DFT results

Crystal & Symmetry & System & Theory & Remark & Net p spin on the atom (in its PAW sphere) [electrons] \\
\hline
monoclinic hafnium oxide & P21/c, no. 14 & In_{Hf}–In_{Hf} center, charge -1, spin 1/2, about C1 symmetry, nucleus: O with 2 Hf at 2.01 to 2.04 Å and 1 In at 2.22 Å, 2.74 Å from the atom with the most spin & HSE06 & this charge is never the stable one & 0.031 \\
HfZrO4 (HZO) & Pc, no. 7 & point defect Y_{Hf}, polar orthorhombic phase, Hf and Zr in alternate (001) planes, charge +1, spin 1, about C1 symmetry, nucleus: O with 2 Zr at 2.06 to 2.36 Å, 1 Hf at 2.17 Å and 1 O at 2.29 Å, 2.8 Å from the atom with the most spin & HSE06 & a lower, rearranged state exists; the defect's images may have set the spin's place & 0.347 \\
α-Al2O3 & R-3c & Y on Al's site next to Y on Al's site, charge +1, spin 1/2, about C1 symmetry, nucleus: O with 2 Al at 1.87 to 1.95 Å and 2 Y at 2.13 to 2.24 Å, 2.23 Å from the atom with the most spin & HSE06 & - & 0.252 \\